First-principles data

SnH2F2 (space group Im-3m) by r2SCAN+rVV10, calibrated → ¹¹⁹Sn isomer shift 1.25 mm/s
Cs2SnH2F4 (space group I4/mmm) by r2SCAN+rVV10, calibrated → ¹¹⁹Sn isomer shift 0.77 mm/s
CoSn₃F₃ (space group Pm-3m) by r2SCAN+rVV10, calibrated → ¹¹⁹Sn isomer shift 2.70 mm/s
TlPb₂LaSnSe₄S (space group R3m), element: Sn by r2SCAN, calibrated → ¹¹⁹Sn isomer shift 3.77 mm/s
SnC₂H₆F₂ (space group P2₁/c) by r2SCAN+rVV10, calibrated → ¹¹⁹Sn isomer shift 1.37 mm/s